Calculated properties

BaAu2SnSe4 [I222, orthorhombic] was studied in mBJ, where its reciprocal of the direction-averaged inverse hole effective mass equals 0.649 m_e. Within PBEsol, Ga2Al3PSb2As2 [C2] (remark: doubtful: it relaxed to a cell whose proportions differ from the given one's by over 8%) is found to have a reciprocal of the direction-averaged inverse hole effective mass of 0.166 m_e and an enthalpy of mixing ΔH_mix from the Imm2 end members Ga2Al3PAs4 and Ga2Al3PSb4 of 9.738 meV/atom. Within mBEEF, BaSrW2O8 [I-4] (remark: doubtful) is found to have a reciprocal of the direction-averaged inverse hole effective mass of 3.174 m_e. Within r2SCAN, Rb4AlIn3Bi4H4 [P3m1, trigonal] is found to have a reciprocal of the direction-averaged inverse hole effective mass of 0.067 m_e and an enthalpy of mixing ΔH_mix from the P3m1 end members RbInBiH and RbAlBiH of 1.278 meV/atom. Within rev-vdW-DF2, Sn2PtS6 [C2/m, monoclinic] is found to have a reciprocal of the direction-averaged inverse hole effective mass of 0.537 m_e. CsRb3Ag2PAs [Pm, monoclinic] was studied in HLE16 (remark: doubtful), where its reciprocal of the direction-averaged inverse hole effective mass equals 3.223 m_e. Mg4Zn4TeSe7 [Pm, monoclinic] was studied in PBEsol, where its reciprocal of the direction-averaged inverse hole effective mass equals 0.388 m_e and its enthalpy of mixing ΔH_mix from the Pm end members MgZnTe2 and MgZnSe2 equals -4.601 meV/atom. Within TM, Zr3S2Se4 [C2/m, monoclinic] is found to have a reciprocal of the direction-averaged inverse hole effective mass of 0.486 m_e. GaAl2BN4 [I-4] was studied in PBEsol, where its reciprocal of the direction-averaged inverse hole effective mass equals 0.615 m_e, its Voigt–Reuss–Hill shear modulus equals 143.7 GPa, its polycrystalline Young's modulus (Hill) equals 356.7 GPa, its elastic stiffness coefficient c11 equals 356.6 GPa and its elastic stiffness coefficient c12 equals 161.3 GPa. Cd4ZnTe5 [I-4, tetragonal] was studied in r2SCAN, where its reciprocal of the direction-averaged inverse hole effective mass equals 0.212 m_e. tetragonal BiOCl [P4/nmm] was studied in rev-vdW-DF2, where its reciprocal of the direction-averaged inverse hole effective mass equals 1.159 m_e. Within rev-vdW-DF2, In2TeS4 [C2/m] is found to have a reciprocal of the direction-averaged inverse hole effective mass of 0.700 m_e. Within r2SCAN, RbSrCl2Br [P4/mbm, tetragonal] (remark: doubtful) is found to have a reciprocal of the direction-averaged inverse hole effective mass of 1.870 m_e. Within HSE06, LiCuAlGaSe4 [I-4, tetragonal] (remark: doubtful) is found to have a reciprocal of the direction-averaged inverse hole effective mass of 0.540 m_e. ZrSi3S8 [P-3m1, trigonal] was studied in rVV10 (remark: doubtful: the gap is so narrow that the bands may be inverted), where its reciprocal of the direction-averaged inverse hole effective mass equals 0.375 m_e. GaAl2P3 [Cc, monoclinic] was studied in r2SCAN, where its reciprocal of the direction-averaged inverse hole effective mass equals 0.320 m_e, its Voigt–Reuss–Hill shear modulus equals 54.01 GPa, its polycrystalline Young's modulus (Hill) equals 135.1 GPa, its VRH Poisson's ratio equals 0.251, its Vickers hardness predicted by an empirical model equals 8.155 GPa and its longitudinal wave velocity of the polycrystalline aggregate equals 7.435 km s⁻¹.